Compound	Symmetry	Theory	Result
LaIr<sub>3</sub>Ga<sub>2</sub>	P6/mmm, No. 191	r2SCAN	energy of formation -0.8 eV/atom
AgSn<sub>3</sub>P<sub>4</sub>	Pm-3m, No. 221	r2SCAN	energy of formation 0.1 eV/atom
K<sub>2</sub>PtBr<sub>4</sub>	P4/mmm, No. 123	r2SCAN+rVV10	density 4.33 g/cm³; energy above competing phases 36 meV/atom; cohesive energy 3.25 eV/atom
KLiS	P4/nmm, No. 129	r2SCAN	quadrupole resonance frequency of ⁷Li 0.035 MHz; quadrupole coupling of ⁷Li 0.071 MHz
Ag<sub>2</sub>WS<sub>4</sub>	I-42m, No. 121	r2SCAN	density-of-states mass of the electrons 3.24 mₑ; electron mass in the lightest direction 1.27 mₑ; electron mass in the heaviest direction 3.98 mₑ; electrons' distance to the next band at their edge 0.05 eV; density-of-states mass of the holes in r2SCAN 3.29 mₑ; hole mass in the lightest direction 0.76 mₑ
ZrSiSe	P4/nmm	PBEsol	phonon-limited resistivity at 300 K 20 μΩ cm
Li<sub>2</sub>CeN<sub>2</sub>	P-3m1, No. 164	r2SCAN	bulk modulus 118 GPa
cubic perovskite SrVO<sub>3</sub>	-	r2SCAN, for the best-conducting or the mean polarisation	energy of the lowest plasmon for the best-conducting or the mean polarisation 1.36 eV
Lu<sub>4</sub>YNiCu<sub>2</sub>	P4/mmm, No. 123	r2SCAN	volume 22 Å³/atom
Sc<sub>4</sub>CS<sub>2</sub>	Cmmm, No. 65	isotropic Eliashberg theory in r2SCAN	superconducting temperature by isotropic Eliashberg theory in r2SCAN 0.0 K
BaHgBO3	C2/m	r2SCAN+rVV10	static permittivity 10
orthorhombic PdS<sub>2</sub>	-	r2SCAN	net moment 0.0 μB/atom